Simulation summary

compound  space group  method  result
TlIF4  C2/c  r2SCAN shifted to the HSE06 gap  refractive index at long wavelengths 1.73; electronic permittivity 2.99; refractive index at 589 nm 1.77; birefringence at long wavelengths 0.152; birefringence at 589 nm 0.165; Abbe number 26
triclinic RbCoFeF6  P-1  r2SCAN+U shifted to the HSE06 gap  refractive index at long wavelengths 1.51; electronic permittivity 2.27; refractive index at 589 nm 1.53; birefringence at long wavelengths 0.021; birefringence at 589 nm 0.030; onset of direct absorption at 1 per μm 2.73 eV
trigonal RbNaHfCl6  P-31c  r2SCAN+rVV10 shifted to the HSE06 gap  refractive index at long wavelengths 1.65; electronic permittivity 2.74; refractive index at 589 nm 1.68; birefringence at long wavelengths 0.000; birefringence at 589 nm 0.000; Abbe number 35
orthorhombic Ca11GaP9  Iba2  r2SCAN shifted to the HSE06 gap  refractive index at long wavelengths 2.91; electronic permittivity 8.49; refractive index at 589 nm 3.42; birefringence at long wavelengths 0.060; birefringence at 589 nm 0.071; onset of direct absorption at 1 per μm 2.36 eV
monoclinic K2CeEr2S6  C2/m  r2SCAN+rVV10 shifted to the HSE06 gap  refractive index at long wavelengths 2.19; electronic permittivity 4.78; refractive index at 589 nm 2.34; birefringence at long wavelengths 0.213; birefringence at 589 nm 0.311; onset of direct absorption at 1 per μm 2.74 eV
rhombohedral Cs3Sm3PuS8  R-3m  r2SCAN+rVV10 shifted to the HSE06 gap  refractive index at long wavelengths 2.15; electronic permittivity 4.61; refractive index at 589 nm 2.35; birefringence at long wavelengths 0.165; birefringence at 589 nm 0.340; onset of direct absorption at 1 per μm 2.15 eV
tetragonal Rb3KPo2  P-4m2  r2SCAN+rVV10 shifted to the HSE06 gap  refractive index at long wavelengths 1.96; electronic permittivity 3.86; refractive index at 589 nm 2.17; birefringence at long wavelengths 0.000; birefringence at 589 nm 0.001; onset of direct absorption at 1 per μm 2.39 eV
rhombohedral Li2PbP2O7  R32  r2SCAN shifted to the HSE06 gap  refractive index at long wavelengths 1.64; electronic permittivity 2.69; refractive index at 589 nm 1.66; birefringence at long wavelengths 0.001; birefringence at 589 nm 0.002; Abbe number 44